IrCoAl2 (space group P4/mmm)
functional: DFT-PBEsol
lattice parameter a: 2.922 Å
lattice constant c: 5.792 Å
theoretical density: 10.25 g/cm³
mean nearest-neighbour (NN) spacing: 2.499 Å
minimum atomic pair distance r_min: 2.473 Å

Li4NH (space group I41/a), (001) surface, 4.9 Å film
functional: DFT-PBEsol
electron affinity (EA): 1.42 eV

ordered PbS0.5Se0.5 (space group R-3m), phosphorus atom occupying a sulfur lattice site, 25% P doping
functional: DFT-HSE06
remark: doubtful
total magnetization of the cell: 0.000 μB
largest local magnetic moment (spin contribution): 0.000 μB

HfNbC2(11-20) slab (space group R-3m), 9.7 Å thick layer
functional: DFT-PBE
density of states N(E) averaged over approximately EF ± 0.2 eV: 0.378 states/eV per atom

monoclinic ZrO2 (space group P21/c), (100) surface, 10.1 Å film
functional: DFT-PBEsol
electron affinity (EA): 3.81 eV
observed: ZrO2 (phase not stated): electron affinity = 2.5 eV

RhAl2 (space group Fm-3m)
functional: DFT-r2SCAN
density of states N(E) averaged over approximately EF ± 0.4 eV: 0.397 states/eV per atom

Hf2Ti6CN7 (space group I4/mmm)
functional: DFT-PBEsol
density of states N(E) averaged over approximately EF ± 0.4 eV: 0.373 states/eV per atom

Ba3Sr3P4O16 (space group C2/m), Cl substituting for O (site 1 of 6), 1 in 16
functional: DFT (LDA)
total magnetization of the cell: 1 μB
largest local magnetic moment (spin contribution): 0.470 μB

Pt3SSe5 (space group R3)
functional: r²SCAN+rVV10
remark: doubtful
density of states N(E) averaged over approximately EF ± 0.2 eV: 0.158 states/eV per atom

Bi3SbSeTe5 (space group Cm)
functional: MACE-MPA-0+D3(BJ) (machine-learned potential)
E_f: -0.24 eV/atom

MgAl2 (space group P-3m1), neutral magnesium self-interstitial, 24 atoms/cell
functional: DFT-PBEsol
density of states N(E) averaged over approximately EF ± 0.4 eV: 0.397 states/eV per atom

In4PAs2Sb (space group P3m1), neutral As-on-Sb antisite, 32-atom cell
functional: DFT-r2SCAN
average outward movement of the atoms coordinating the defect site: -0.120 Å
largest host-atom relaxation distance: 0.163 Å

zircon-type BNbO4(110) slab, 4.4 Å thick layer
functional: DFT (LDA)
electron affinity (EA): 5.61 eV

ordered MgI0.75Br1.25 (space group Cm)
functional: PBE+D3(BJ)
E_f: -1.59 eV/atom

hexagonal TaSi2(0001) slab, 6.6 Å thick layer
functional: DFT-PBE
remark: doubtful: it includes the strain energy of another functional's geometry
surface energy: 2.30 J m-2

2H beta-GaSe, 2D form, layer count 3
functional: DFT-r2SCAN
electron affinity (EA): 3.82 eV
observed: GaSe (phase not stated): electron affinity = 3.35 eV

In2AlN3 (space group Cmc21), neutral aluminum self-interstitial, 36 atoms/cell
functional: DFT-PBEsol
largest host-atom relaxation distance: 1.071 Å

NaAlSi (space group P4/nmm), gallium atom occupying an aluminum lattice site, +0.75% biaxial strain in the (001) plane, 1/8 doping
functional: MS2
density of states N(E) averaged over approximately EF ± 0.4 eV: 0.127 states/eV per atom

GaAlO3 (space group Pmn21), (100) surface, 7.7 Å film
functional: HSEsol
remark: doubtful: the cells may differ in a second way, such as a distortion that only some of them made, so their differences needn't come from the stated change
electron affinity (EA): 3.74 eV

Bi3SbSe6, 2D form
functional: DFT-PBE
remark: doubtful
ionization potential (IP): 5.72 eV

ZrSnS4 (space group P2/m), 2D form, layer count 4
functional: SevenNet-0+D3(BJ) (machine-learned potential)
energy of cleavage: 0.36 J m-2

lautite (CuAsS), (100) surface, 22.5 Å thick layer
functional: DFT-r2SCAN
ionization potential (IP): 4.37 eV

ZrTiO4 (space group P21), (001) surface, 10.3 Å film
functional: r²SCAN+rVV10
remark: doubtful: it includes the strain energy of another functional's geometry
surface energy: 2.67 J m-2

BiSb3Se3Te3 (space group Cm)
functional: PBE+D3(BJ)
mean interlayer distance: 9.726 Å

ThTc2Si2 (space group I4/mmm), Y substituting for Th, under +1.6% of biaxial strain in the (001) plane (on the ordered crystal's own axes), 1 in 5
functional: PET-OMat-S (machine-learned potential)
substitutional energy: 0.28 eV

ordered Hf0.25Ti0.75 (space group Imm2)
functional: revPBE
density of states N(E) averaged over approximately EF ± 0.2 eV: 1.021 states/eV per atom
mean carrier speed at the Fermi energy: 2.723 10⁵ m/s

beta-SnF2 (space group P212121), (001) surface, 12.4 Å film
functional: HSE06@PBE
remark: doubtful: the cells may differ in a second way, such as a distortion that only some of them made, so their differences needn't come from the stated change
calculated minimum direct band gap: 4.924 eV

WSeTe (space group P63mc), 2D form, layer count 3
functional: HSE03
calculated electronic band gap: 0.23 eV

Li2CuW2O8 (space group P-1), N substituting for O (next to 1 Li and 1 W), 12.5% N
functional: DFT-PBE
lattice parameter a: 5.179 Å
unit cell dimension b: 5.387 Å
lattice constant c: 5.897 Å
average distance from the dopant site to its 2 nearest neighbors: 1.937 Å
relative change in volume per atom: -0.380 %

CsRbPdBiAs (space group Amm2)
functional: DFT (LDA)
E_f: -0.50 eV/atom

VSiC2(11-20) slab (space group P3m1), 4.7 Å thick layer
functional: DFT-PBE
vacuum work function: 4.39 eV

L21 Ni2MnSn, antimony atom occupying a tin lattice site, 12.5% Sb doping
functional: DFT-PBEsol
lattice parameter a: 5.963 Å
average distance from the dopant site to its 8 nearest neighbors: 2.557 Å
relative change in volume per atom: 0.067 %